[HSE06 hybrid DFT] Pd3Ni3Ag2AuSn6 [R3], -2% biaxial strain in the (10-10) plane: calculated band gap E_g = 0.0 eV
[rev-vdW-DF2] NiC2N2SeS [Cm], spins 120° spiral: mean nearest-neighbor separation = 1.438 Å
[PET-OMAD-S (machine-learned potential)] Pt4Cu3Al [I4/mmm]: Voigt–Reuss–Hill shear modulus = 70.35 GPa, VRH Young's modulus = 188.8 GPa, C11 = 287.3 GPa, C12 = 148.2 GPa, C13 = 174.1 GPa, C33 = 228.3 GPa
[TASK] V3Co [Pm-3n], -3% uniaxial strain along [001], other dimensions held: near-Fermi-level density of states (DOS, window half-width ≈ 0.2 eV) = 0.595 states/eV per atom
[PET-MAD-S 1.6 (machine-learned potential)] Pt2ZnGe2 [P-3m1] (remark: doubtful: it relaxed to a cell whose proportions differ from the given one's by over 8%): V/N = 17 Å3/atom
[EAM (force field)] Ti4MoCu3 [P4/mmm]: V/N = 15 Å3/atom
[GFN1-xTB (tight binding)] SiSn [P6_3mc]: V/N = 27 Å3/atom
[GGA-PBEsol] CoNiCu4Al4 [Cm], +1% uniaxial strain along [001]: near-Fermi-level density of states (DOS, window half-width ≈ 0.2 eV) = 0.533 states/eV per atom, strain energy = 0.495 meV per atom, uniaxial stress (tension positive) = 1.346 GPa